Compound  Space group  Case  Functional  Remark  Formation energy from the elements [eV per atom]  measured
WPt3  P63/mmc  -  PBEsol  -  -0.24  -
monoclinic Y2O3  -  -  LDA  doubtful: it includes the strain energy of another functional's geometry  -4.04  Y2O3 (C): formation enthalpy -1905.3 kJ/mol (298 K)
MgSnGeO3  Cm  -  PBEsol  -  -1.60  -
V6CrMo3Al2  I4mm  -  r²SCAN-L  doubtful: it includes the strain energy of another functional's geometry  -0.14  -
VMoMnFeAl  R3m  -  PBEsol  -  -0.26  -
Mn2Fe2PdNi5  Pmmm  -  SevenNet-l3i5 (machine-learned potential)  -  -0.06  -
MnIr2Ni6  P-1  -  LDA  not the ground state; doubtful: it includes the strain energy of another functional's geometry  0.03  -
Sr2PtSn6  P-3m1  -  PBEsol  -  -0.55  -
ScZrInGa  P4mm  -  PET-MAD-S 1.6 (machine-learned potential)  -  -0.55  -
KCa2BiO5  Immm  -  mBEEF  doubtful: it includes the strain energy of another functional's geometry  -2.16  -
RhPoAt  C2/m  2D slab, 1 monolayer  rVV10  -  -0.10  -
ordered Ba0.5Ca0.5As  P-6m2  -  rev-vdW-DF2  doubtful: it includes the strain energy of another functional's geometry  -1.11  -
Sc3Ga  Pm-3m  -  LAK  -  -0.29  -
PdCuZnAl  F-43m  -  BEEF-vdW  doubtful: it includes the strain energy of another functional's geometry  -0.40  -
RuRh2Ga3  P-3m1  -  SevenNet-l3i5 (machine-learned potential)  -  -0.60  -
LiSr4Nb3O12  Im-3m  -  MACE-MPA-0 (machine-learned potential)  -  -2.90  -